Calculated properties

[DFT-PBEsol] tetragonal Ta₄FePt in P4/mcc, (101) face, t_film = 3.9 Å: work function = 4.32 eV